DFT results

formula  symmetry  theory  remark  shear sound speed (polycrystalline) [km s⁻¹]  Debye temperature from elastic constants [K]
Sr2As5P  Cm  MACE-MPA-0 (machine-learned potential)  -  2.204  250.0
Mn4Co8ZnIn3  Pm-3m  MACE-MPA-0 (machine-learned potential)  -  2.752  387.1
HfZrIr2W2  Imm2  PBEsol  -  2.435  315.2
Ba₃Be₃AsP₂H₃  No. 146  PBEsol  -  3.165  402.9
manganese ruthenium bismuth phosphide MnRuBi₃P  No. 6  MACE-MPA-0 (machine-learned potential)  not the ground state  1.548  181.2
cobalt aluminum silicide Co₃Al₂Si  No. 123  PBEsol  -  4.041  603.0
BaSrNiSbO₆  No. 216  PBEsol  -  3.731  533.7
Li₃Lu₃SeS₅  No. 8  r²SCAN  -  2.487  303.0